| Compound | Symmetry | System | Theory | Result |
|---|---|---|---|---|
| Mo3SeTe3 | R-3, rhombohedral | statistically disordered mixed crystal | r2SCAN meta-GGA | formation energy per atom -0.37 eV atom⁻¹ |
| VP2O7 | P21 | (10-1) surface, ending in O (out of 3 O) over O, P2O, 2 O (out of 3 O) and O | r2SCAN+U | local magnetic moment of the topmost V atoms 0.80 μ_B |